First-principles data

K3AgCrSeO8 [P3m1]
functional: DFT-PBE
remark: doubtful: the cell and its end members may not have kept one structure
ΔE_mix vs. P-3m1 K3AgCr2O8 and P-3m1 K3AgSe2O8: -0.589 meV per atom